## ordered In0.6Al0.4P(11-20) surface in R3m, t_film = 8.2 Å
PBE results
E_vac − E_CBM: 3.99 eV

## yttrium sesquioxide(0001) surface in R-3c, t_film = 7.5 Å
PBEsol results
E_vac − E_CBM: 1.36 eV
experimental value: Y2O3 (Ia-3): electron affinity 1.84 eV